Calculated properties

compound  case  functional  harmonic wavenumber for a supercell of 64 lattice sites [cm⁻¹]
Si  N_Si-Pt_Si complex, charge +1, C3v symmetry, local vibrational mode: the only one, 2-fold degenerate  HSE06 at r2SCAN's lattice  585